First-principles data

## Ba2H3I (P-3m1), (11-20) surface, 6.7 Å film
r2SCAN results
valence band maximum below the vacuum level: 3.98 eV